| crystal | symmetry | case | method | remark | result |
|---|---|---|---|---|---|
| HfO$_{2}$ (amorphous) | - | one Kr atom, at the TS, bottleneck of one cell, ring = 6 Hf + 6 O, d(bottleneck center–nearest atom) = 0.78 Å in the unperturbed host, guest–host d$_{min}$ = 2.44 Å for Kr···O | r2SCAN+rVV10 | a learned potential made the glass; bonds of the glass change; a lower path may be missing | maximum guest harmonic frequency in the frozen-host approximation 290 cm⁻¹; 2nd highest harmonic normal-mode frequency of the gas species with the glass network fixed 130 cm⁻¹ |
| amorphous In-Ga-Zn oxide (In:Ga:Zn = 1:2:1) | - | O atom (bonded to 2 In and 1 Ga; 3.25 Å from the defect) at an O vacancy holding two H (charge 0; as two H on metals; the missing O was bonded to 3 In; nearest metals In at 2.1 Å, In at 2.1 Å, In at 2.1 Å, Ga at 3.2 Å and Zn at 3.7 Å) | r²SCAN | not checked against measurements; a learned potential made the glass; with the core hole its sign may differ | O 1s binding energy shift in the initial-state approximation, relative to the O mean in the pristine film 0.29 eV; initial-state O 1s core-level binding energy shift relative to the same atom in the defect-free structure 0.31 eV |
| amorphous TiO2 with 4.1 OH per nm² | - | HfCl4 adsorbed on a full inhibitor layer of acetylacetone (enol) (bound by Hacac + OH* → C5H7O2* + H2O; 2.0 per nm²), less one molecule per cell,, 1.46 nm² cell, gas at 10 Pa | transition-state theory on rev-vdW-DF2//r2SCAN+rVV10 | not checked against measurements; a better pose may have been missed; one patch of a glass that a learned potential made; with estimated vibrations | base-10 logarithm of the equilibrium fractional coverage of the intact adsorbate at 250 °C, without reactions -1.0 |
| cubic Y$_{2}$O$_{3}$ | Ia$\bar{3}$, #206 | potassium at an interstitial site (K$_{\mathrm{i}}$) | r²SCAN | a lower state may be missing | number of unpaired spins in charge state +1 0.0; number of unpaired spins in charge state 0 1 |
| OH-terminated amorphous SiO$_{2}$ (4.1 OH nm⁻²) | - | reaction O-H* + MoO2Cl2 → O-MoO2Cl* + HCl at a full inhibitor layer of ethanol (bound by EtOH + OH* → C2H5O* + H2O; 3.4 per nm²), less one molecule per cell,, 1.45 nm² supercell | rev-vdW-DF2//r2SCAN+rVV10 | not checked against measurements; one patch of a glass that a learned potential made; the slab has a lower form | ΔE‡ relative to the separated reactants 0.12 eV; energy barrier with respect to the adsorbed state 0.67 eV; energy of the adsorbed products relative to the separated reactants -0.39 eV; reaction energy from the separated reactants to the separated products 0.00 eV |
| intermediate in the aqueous cleavage of the Si-Si bond of SiH3-SiH3 (a cluster model of silicon) by water (helped by H3PO4) | - | 3 further explicit waters, etchant at 1 mol/L, direct path with no adduct; at this point: with the bond broken and a new group on the center | ωB97M-V/SMD//B3LYP-D4 | - | IAO partial charge of the central Si 1.01 e; intrinsic atomic orbital (IAO) charge of the departing silicon -0.18 e; Wiberg index of the Si–O bond just formed 0.72 |
| solid Ga2(C2H7N2)2H4 (C2H7N2 has SMILES CN(C)[NH-]) | - | molecular crystal, space group Cc, 2 formula units per primitive cell | rev-vdW-DF2 | - | density 1.659 g/cm3; unique-axis cell parameter 19.496 angstrom; lowest optical phonon frequency ω$_{opt}$(Γ) 37 cm⁻¹ |
| gaseous Sn(allyl)Me3 | - | name: (allyl)trimethyltin | B2GP-PLYP-D3(BJ)//ωB97X-D3(BJ) | not checked against measurements; the ion is at best metastable | AEA -0.49 eV; vertical detachment energy of the anion 0.71 eV |